Computed values

Calculations on Pt2ZrSn (Fm-3m) with r2SCAN, with independent particles yield an imaginary refractive index k of the film at 365 nm of 2.15 and a n_film(365 nm) of 3.11.

With r2SCAN+rVV10, we obtain for the (101) surface of alpha-KNO3 (Pnma) a γ_surf of 0.24 J/m².

With HSE06 hybrid DFT, we obtain for orthorhombic sodium lithium telluride (NaLiTe) (No. 62) a calculated direct band gap of 3.13 eV and a calculated band gap including spin-orbit coupling of 2.89 eV.

With r2SCAN meta-GGA, we obtain for Tl2PbO4 (Fd-3m) a G of 18 GPa and a Young's modulus (Y) of 52 GPa.

Calculations on orthorhombic barium zinc oxide (BaZn2O3) (No. 71) with r2SCAN, from the elastic constants yield a polycrystalline P-wave velocity VP of 5.54 km/s, a vt (polycrystal) of 2.91 km/s and a Debye temperature (TD) derived from the elastic tensor of 405 K.

With derived from displacements and Berry phases for the dielectric response (r2SCAN+U), we obtain for Fe9O10 (P-1) an average polar-mode frequency ⟨ω⟩ of 295 1/cm.

Calculations on monoclinic intermetallic La4Co2Sn5 (No. 12) with r2SCAN meta-GGA yield a largest atomic magnetic moment of 1.67 μB, a magnetization of 0.00 T, an absolute spin polarisation at the Fermi level of 0.00 % and an energy of the lowest non-ferromagnetic order relative to the ferromagnetic state of -12 meV per magnetic atom.

Calculations on orthorhombic ScGe2 (scandium digermanide) (No. 65) with r2SCAN meta-GGA yield a total magnetic moment per atom of 0.00 μ_B/atom.

With r2SCAN+rVV10, we obtain for rhombohedral hafnium aluminum carbide (Hf5Al2C3) (No. 166) a mean atomic volume of 15.7 Å³/atom.

With DFT (PBEsol), we obtain for Fe2CoAl (F-43m) a phonon-limited resistivity along the most conductive direction at 300 K of 12.35 μΩ cm, an average phonon-limited current spin polarization of 64 %, an unsigned mean current spin polarisation with phonon scattering alone of 64 % and a maximum spin polarization of the phonon-limited current over all directions of 64 %.

With at 0 K, r2SCAN, we obtain for orthorhombic barium thulium oxide (Ba4Tm6O13) (No. 45) a maximum clamped Pockels coefficient r^S of 3.75 pm/V, a maximum clamped n³r/ε (ε along the applied field) of 1.43 pm/V and a n³r^S in the optimum orientation of 27.8 pm/V.

Calculations on tetragonal copper mercury selenide (CuHgSe2) (No. 122) with r2SCAN meta-GGA yield a total magnetic moment per atom of 0.00 μ_B/atom.